Computed values

HSE12s run on hexagonal Y5Ge3 (P63/mcm, No. 193), Cr atom occupying a Ge lattice site (Cr_Ge), 1 of 12 replaced (remark: doubtful) finished: net spin magnetisation per cell = 4.718 μ_B
DD-PBE0 run on trigonal Al2GaBP4 (P3m1, No. 156), neutral antisite Ga on the P sublattice (Ga_P) (next to 1 B), 32-atom simulation cell (remark: doubtful) finished: net spin magnetisation per cell = 0.500 μ_B, maximum local spin moment = 0.097 μ_B
PBEsol run on trigonal VSr3Si2O8 (P-3m1, No. 164), neutral Sr-site vacancy (v_Sr) (6-fold site), 42-atom simulation cell finished: net spin magnetisation per cell = 7 μ_B, maximum local spin moment = 2.046 μ_B
revTPSS run on trigonal Al3ScN4 (P3m1, No. 156), Hg atom occupying an Al lattice site (Hg_Al) (site 4 of 6), 1 of 18 replaced finished: net spin magnetisation per cell = 0.964 μ_B, maximum local spin moment = 0.186 μ_B
PBEsol run on MgS (P42/mnm), P substituting for S, 1 in 16 finished: net spin magnetisation per cell = 0.999 μ_B, maximum local spin moment = 0.307 μ_B
PBEsol run on Pt3SeS5, Al substituting for Pt (next to 6 S) in a sheet, 1 in 9 finished: net spin magnetisation per cell = 1 μ_B, maximum local spin moment = 0.146 μ_B
HSE06 run on NaGaAs (C2/m), neutral Na vacancy, 36-atom cell (remark: doubtful: the k-mesh, or the interpolation on it, may be too coarse) finished: net spin magnetisation per cell = 1 μ_B, maximum local spin moment = 0.045 μ_B
DD-r2SCANH run on trigonal AlIn5P2As4 (P3m1, No. 156), neutral As-site vacancy (V_As) (site 4 of 4), 48-atom simulation cell (remark: doubtful) finished: net spin magnetisation per cell = 0.500 μ_B, maximum local spin moment = 0.058 μ_B